At the DFT-LDA level, Mn2HgSn in Pmmm shows a calculated bandgap energy of 0.00 eV. According to DFT (PBEsol), Cu2GeSiO6 in R3 has a calculated bandgap energy of 0.00 eV. According to HSEsol, Mg2Sn2Se3S in I4/mmm (at 1 GPa) has a calculated bandgap energy of 0.00 eV. At the PBE0 level, Sc2GaAlO6 in P-6m2 shows a calculated bandgap energy of 5.79 eV. At the GLLB-SC level, ε-FeSi in P213 (-0.8% (001) biaxial strain) shows a calculated bandgap energy of 0.33 eV. Experiment gives unstrained FeSi (B20, P213) a band gap of 0.06 eV (approximate value). According to WC, L12 LiAu3 has a calculated bandgap energy of 0.00 eV. According to HSE06@PBE, SiCO4 in C2 has a calculated bandgap energy of 6.89 eV. According to HSE06@PBE, MgZnSSe in P3m1 (+3% (0001) biaxial strain) has a calculated bandgap energy of 2.48 eV. At the HSEsol level, Sr2TiFeO6 in P4/mmm (on the lattice of Sr2RuFeO6) shows a calculated bandgap energy of 0.00 eV. According to DFT (PBEsol), Ba2LaTaO6 in C2/m (-1% (001) biaxial strain) has a calculated bandgap energy of 3.55 eV. At the GFN1-xTB (tight binding) level, CGeSi4 in Imm2 shows a calculated bandgap energy of 0.00 eV. According to DFT (PBEsol), B2AsSb in P-4m2 has a calculated bandgap energy of 0.73 eV. According to HSE06@PBE, MgZn5O6 in P3m1 has a calculated bandgap energy of 2.81 eV. According to PBE+D3(BJ), NbPtSe4 in P2/m (at 1 GPa) has a calculated bandgap energy of 0.00 eV. At the HSE06@PBE level, B3P2Sb in Imm2 shows a calculated bandgap energy of 1.17 eV. According to DFT (PBE), LaYSc2O6 in R32 (at 4 GPa) has a calculated bandgap energy of 3.95 eV.